Calculated properties

At the RPBE level, Ni at the Σ5 (310)[001] symmetric tilt grain boundary in fcc Ag (one solute atom per 1.07 nm²) (remark: the same calculation in r2SCAN missed its lab check) shows a segregation energy from a substitutional site in bulk Ag (negative if bound) (most stable site) of -0.26 eV.